First-principles data

Formula & Space group & System & Functional & Remark & Result \\
\hline
gas-phase dissociative electron attachment e⁻ + PO(OMe)2 → P(OMe)2 + O⁻ & - & - & B2GP-PLYP-D3(BJ)//ωB97X-D3(BJ) & not checked against measurements & thermochemical threshold energy at 0 K 3.97 eV \\
the gas-phase dissociative ionization e⁻ + tmeda → CH3NCH2CH2N(CH3)2 + CH3⁺ + 2 e⁻ & - & parent molecule: tetramethylethylenediamine & CCSD(T)//ωB97X-D3(BJ) & - & thermochemical threshold energy at 0 K 13.08 eV \\
reaction Al(MeCp)(CH3)2* → Al(CH3)2* + (MeCp)* on Al/Sc-terminated Al3Sc(111) & - & - & optB88-vdW//rev-vdW-DF2 & this method puts whole depositions too far uphill & reaction energy (each species adsorbed separately) -0.86 eV \\
gaseous Si(iBu)Cl3 & - & name: trichloro(isobutyl)silane & r²SCAN-D4//ωB97X-D3(BJ) & this method's mean absolute error is over its lab check's limit & adiabatic electron affinity 0.49 eV \\
Al-terminated θ-CuAl2(110) with a flat, clean surface & - & cleavage plane chosen to leave the surface layer 0.77 Å above the adjacent (Cu) layer, primitive (1×1) cell & LAK + Boltzmann transport & the same calculation in r2SCAN missed its lab check on pure metals & diffuseness 1 - p of electron scattering (share of drift momentum lost, 0 if specular) 0.241; added resistivity times thickness per surface of a thick film (averaged over current directions) 3.24 μΩ cm nm; added resistivity times thickness per surface of a thick film (current along [001]) 2.20 μΩ cm nm; added resistivity times thickness per surface of a thick film (current along [1-10]) 4.26 μΩ cm nm; diffuseness 1 - p of electron scattering (share of drift momentum lost, 0 if specular) (before relaxation) 0.343; added resistivity times thickness per surface of a thick film (if it were fully diffuse) 13.44 μΩ cm nm \\
amorphous InGaZnO_x (In/Ga/Zn molar ratio 1/2/1) & - & Zn atom (bonded to 5 O; 3.34 Å from the defect) at interstitial H (charge -1; as a hydroxyl; nearest metals Ga at 2.5 Å, Ga at 2.6 Å, Ga at 2.9 Å, Ga at 3.0 Å and Zn at 3.2 Å) & HSE06 on r²SCAN geometries & such values missed their lab check; a learned potential made the glass; metals trap two of the electrons, and in HSE06 such forms are almost never as stable as charge +1 & quadrupole coupling C_Q of ⁶⁷Zn 17.4 MHz \\
SiI3CH3* dissociation to SiI2CH3* + I* over Si-terminated TiSi(210) (lattice constants b < c < a) & - & - & r²SCAN+rVV10//rev-vdW-DF2 & the same calculation in rev-vdW-DF2 missed its lab check; the saddle is mainly another motion than the bond's breaking & energy of the transition state relative to the gas-phase reactant -1.86 eV \\
one Pt adatom on free-standing monolayer 1H-MoS2 with one Mo replaced by Re & - & - & r²SCAN+rVV10 & this method missed its lab check; the top is a crossing of two electronic states & energy relative to the free atom (at the transition state for passing through) 0.48 eV; energy relative to bulk Pt (at the transition state for passing through) 6.59 eV; energy relative to an adatom on the pristine sheet (at the transition state for passing through) 3.59 eV \\
amorphous Si2N2O with 1.7 NH2, 3.4 OH and 3.4 NH per nm² & - & band of the N-H stretch of hydrogen-bonded NH bonded to two Si (mixed with the O-H stretch of hydrogen-bonded OH bonded to Si; the higher in wavenumber of 2 such; one mode per cell), 1.2 nm² cell & GGA-PBEsol & such values missed their lab check in r2SCAN+rVV10; one small patch, and a learned potential made the glass & harmonic wavenumber 3460 cm-1 \\
cleavage of the Si–O bond by HF in water for the Si(OSiH3)F2-OSiH3 cluster model of SiO2 & - & associative pathway, 4 additional explicit waters, etchant concentration 1 mol/L & ωB97M-V/C-PCM//B3LYP-D4 & this method missed its lab check & Gibbs energy of the reactant complex relative to the separated reactants (25 °C) 37.0 kJ/mol; Gibbs energy of the first transition state relative to the separated reactants (Si-F forms, 25 °C) 49.9 kJ/mol; Gibbs energy of the first intermediate relative to the separated reactants (adduct, 25 °C) 32.6 kJ/mol; Gibbs energy of the second transition state relative to the separated reactants (Si-O forms, 25 °C) 58.4 kJ/mol; Gibbs energy of the second intermediate relative to the separated reactants (adduct, 25 °C) 55.7 kJ/mol; Gibbs energy of the third intermediate relative to the separated reactants (adduct, 25 °C) 36.5 kJ/mol \\
wurtzite GaN with 8.33% La on the cation sublattice & - & (0001)-oriented film at -3% epitaxial strain, biaxial, one Ga44La4N48 special quasirandom structure, uniform switching through the hexagonal layered (h-BN-type) phase & HSE06 on r²SCAN+rVV10 geometries & - & computed band gap (at the transition state) 2.18 eV \\
ordered Ge0.25Si0.75 & P-4m2, tetragonal & La at the Si position (La_Si), ordered alloy, 2g site coordinated by 2 Si and 2 Ge, mean distance 2.38 Å & DD-RSH-CAM & less sure for a partly filled d or f shell; a charge may not be stable; this method missed its lab check & transition level above valence band (+1/0) 0.33 eV; transition level below conduction band (+1/0) 0.57 eV; transition level above valence band (0/-1) 0.48 eV; transition level below conduction band (0/-1) 0.41 eV \\
Ti(CH3CH(CH3)O)4 adsorbed on Si-terminated C54-TiSi2(111) precovered with 8.8 Si per nm² & - & surface cell area 1.82 nm² & optB88-vdW//rev-vdW-DF2 & the same calculation in rev-vdW-DF2 missed its lab check on clean surfaces; the search may have missed a lower arrangement of the layer; it binds differently on the clean surface & change in adsorption energy from the clean surface (positive if weaker) 0.11 eV \\
clean GaN(000-1) surface with gallium adatoms in a (2×2) arrangement & - & neutral Al atom on Ga's site, 1.05 nm² surface cell & r²SCAN+rVV10 & - & Bader charge of the Al atom (in an adatom's place) 2.33 e; Bader charge of the Al atom (in the second atomic layer) 2.49 e; Bader charge of the Al atom (in the fourth atomic layer) 2.50 e; Bader charge of the Al atom (in the sixth atomic layer) 2.50 e \\
gaseous InH2(NHtBu) & - & name: (tert-butylamido)dihydridoindium & ωB97M-V without VV10//ωB97X-D3(BJ) & - & dipole moment 0.54 D \\
protonolysis reaction GeH4(g) + HI(g) → GeH3I(g) + H2(g) & - & - & r²SCAN-D4//ωB97X-D3(BJ) & the same calculation in ωB97M-V missed its lab check on activation energies & activation enthalpy at 298 K (from separated reactants, singlet path) 147.8 kJ/mol \\
WBr3⁻ + Cl dissociation channel of electron attachment to an isolated WClBr3 molecule & - & - & r²SCAN-D4//ωB97X-D3(BJ) & not checked against measurements & thermochemical threshold energy at 0 K 2.13 eV \\
pristine Ru(0001) surface & - & reaction Cl* + SiH3* → SiH3Cl (ligand's removal by a reducing agent's fragment; following SiH3Cl → SiH3* + Cl*; the grafted Si is bonded to three Ru of the surface), 1.01 nm² surface cell & RPBE//r²SCAN+rVV10 & not checked against measurements; other bonds change too & activation barrier (from the start of the path) 0.71 eV; reverse barrier (from the adsorbed products) 0.16 eV \\
amorphous-phase HfF4 & - & reaction Hf* + 4 F* + 2 H2(g) → Hf vacancy + HfH2F2(g) + 2 HF(g) at a top Hf atom (originally bonded to 6 F), 1.39 nm² surface cell & r²SCAN+rVV10 & this method missed its lab check on which materials etch; one site of one small amorphous model & overall reaction energy per atom removed 7.50 eV \\
CHCC* → CH* + C2* on Si/CoSi2(111) (Si-terminated substrate, 16.1 added Si/nm²) & - & surface cell area 1.12 nm² & harmonic transition-state theory on optB88-vdW//rev-vdW-DF2 & the same calculation in rev-vdW-DF2 missed its lab check on clean surfaces' barriers; the barrier may be too high, as the path starts above the reactants' lowest state; the surface itself rearranges & log10 of the forward rate constant in s⁻¹ (200 °C) -13.9; log10 of the forward rate constant in s⁻¹ (300 °C) -9.2; log10 of the forward rate constant in s⁻¹ (400 °C) -6.0 \\
dipolar dissociation (DD) channel e⁻ + GeF4(OH2) → F⁻ + [GeF3(OH2)]⁺ + e⁻ (gas phase) & - & - & r²SCAN-D4//ωB97X-D3(BJ) & not checked against measurements & thermochemical threshold energy at 0 K 9.66 eV \\
pristine TiN(100) & - & reaction [C5H7O2]* + Ru(C6H6)(chd) → [C5H7O2]Ru(C6H6)* + chd (Ru(C6H6)(chd) = (benzene)(1,3-cyclohexadiene)ruthenium) at a full inhibitor layer of acetylacetone (enol) (bound by Hacac → C5H7O2* + ½ H2; 3.4 per nm²), 1.78 nm² supercell & rev-vdW-DF2//r²SCAN+rVV10 & not checked against measurements; from a constrained structure, not a true saddle; its electronic state is in doubt & activation barrier (from the adsorbed state) 5.51 eV \\
gaseous Ta(OH)5 & - & - & PBE0-D3(BJ) & - & shortest Ta-O distance (centre to ligand) 1.890 Å; longest Ta-O distance (centre to ligand) 1.938 Å; intrinsic atomic orbital charge on the central Ta 1.93 e; Bader charge on the central Ta 3.07 e \\
amorphous Al2O3 surface with an OH density of 7.2 nm⁻² & - & MoO2Br2 adsorbed on a full inhibitor layer of bis(dimethylamino)dimethylsilane (bound by SiMe2(NMe2)2 + H* → SiC4H12N* + C2H7N; 1.8 per nm²), less one molecule per cell,, 1.11 nm² supercell & transition-state theory on rev-vdW-DF2//r²SCAN+rVV10 & not checked against measurements; one patch of a glass that a learned potential made; the slab has a lower form; with estimated vibrations & Arrhenius activation energy of molecular desorption (400 °C) 1.19 eV; log10 of the rate constant of molecular desorption in s⁻¹ (250 °C) 7.0; log10 of the rate constant of molecular desorption in s⁻¹ (400 °C) 9.6; log10 of the rate constant of molecular desorption in s⁻¹ (550 °C) 11.2 \\